* GaAlBN3 in Cc, neutral B-on-Al antisite, 36-atom cell: HSE theoretical widest band gap in the vicinity of the Fermi level 5.094 eV, theoretical HOMO-LUMO gap 5.094 eV